First-principles data

* BaEuO2 (R-3m, No. 166): r2SCAN elongation of the equilibrium crystal habit 1.01, Wulff shape flatness 1, Wulff area fraction of the main facet family 99 %, average surface energy of the equilibrium crystal shape 0.471 J m-2, E_form (5 nm NP) -2.794 eV/atom, ECS sphericity 0.81
* base-centered orthorhombic (BCO) TiNi: r2SCAN elongation of the equilibrium crystal habit 1.14, Wulff shape flatness 1.002, Wulff area fraction of the main facet family 34 %, average surface energy of the equilibrium crystal shape 2.15 J m-2, E_form (5 nm NP) -0.168 eV/atom, ECS sphericity 0.94